Q: What does r2SCAN give for an H atom (neighbours Ga at 1.60 Å (which has 3 O); nearest O at 2.69 and 2.76 Å) at an O vacancy holding one H (charge 0; as H on metal; the missing O was bonded to 2 Ga and 1 Zn; nearest metals Ga at 1.8 Å, Ga at 2.0 Å, Zn at 2.4 Å, Ga at 3.6 Å and Ga at 3.6 Å) in non-crystalline Ga-Zn oxide of metal composition Ga:Zn = 2:1 (remark: not checked against measurements; a learned potential made the glass; it may ionize in a larger cell; this form is never the stable one in HSE06)?
A: The A_iso(¹H) is 21 MHz, the ¹H hyperfine interaction along the principal axis of weakest coupling is 10.2 MHz, the second-strongest principal hyperfine coupling to the hydrogen-1 nucleus is 10.7 MHz and the principal value of A(¹H) with the largest magnitude is 42.1 MHz.

Q: What does HSE06 on r2SCAN geometries give for an H atom (neighbours Zn at 1.80 Å (which has 4 O), In at 1.97 Å (5 O), In at 2.34 Å (5 O); nearest O at 2.27 and 2.35 Å) at an O vacancy holding one H (charge 0; as H on metal; the missing O was bonded to 1 In, 2 Ga and 1 Zn; nearest metals Ga at 1.8 Å, In at 1.9 Å, Zn at 2.6 Å, Ga at 2.6 Å and In at 3.6 Å) in a-InGaZnO (In:Ga:Zn = 1:2:1) (remark: not checked against measurements; a learned potential made the glass; this form is never the stable one in HSE06)?
A: The A_iso(¹H) is 101 MHz, the ¹H hyperfine interaction along the principal axis of weakest coupling is 97.0 MHz, the second-strongest principal hyperfine coupling to the hydrogen-1 nucleus is 98.0 MHz and the principal value of A(¹H) with the largest magnitude is 107 MHz.